Calculated properties

Task: estimate the DFT-r2SCAN result for tungsten substituting for gallium together with added hydrogen near the amorphous SiO2/amorphous InGaZnO4 interface (depth in a-InGaZnO4 = 2.7 Å, relative to interface 1) (remark: one site in one model; includes a wider rearrangement of the stack; an unsure charge correction; the passivant doesn't stay bonded at the defect; its depth differs with its charge; not checked against measurements).
Answer: passivation reaction energy referenced to H2 molecules, with the Fermi level at mid-gap of amorphous InGaZnO4 (negative = exothermic) -1.39 eV

Q: What does DFT-r2SCAN give for a Si dangling bond (backed by three O) with added H near the interface of SiO2 on Si(001) (model 4) (3.8 Å into the amorphous SiO2 from interface 1) (remark: one site in one model; a lower structure may be missing; the same calculation in HSE06 missed its lab check)?
A: The reaction energy ΔE for passivation with a reservoir of H2 molecules (Fermi level in the middle of the silicon band gap, negative when exothermic) is -1.47 eV.

Task: estimate the DFT-r2SCAN result for tin substituting for indium together with added hydrogen near the amorphous Al2O3/amorphous In3GaZn2O8 interface (depth in a-In3GaZn2O8 = 6.6 Å, relative to interface 1) (remark: one site in one model; not checked against measurements).
Answer: passivation reaction energy referenced to H2 molecules, with the Fermi level at mid-gap of amorphous In3GaZn2O8 (negative = exothermic) -1.41 eV